DFT results

| crystal | case | method | minimum O–Ru bond length [Å] | length of the longest oxygen–ruthenium bond [Å] | oxygen–molybdenum bond distance to the adsorbate [Å] |
|---|---|---|---|---|---|
| (2×2)-O_hcp/Ru(0001) at θ_O = 0.25 | surface O atom (bonded to 3 Ru, and to Mo of the adsorbate; 0.2 Å above the adsorbate-free surface's top heavy atom) beside intact adsorbed Mo(NtBu)2(NMe2)2, coverage 0.57 per nm² | r2SCAN+rVV10 | 2.06 | 2.16 | 2.04 |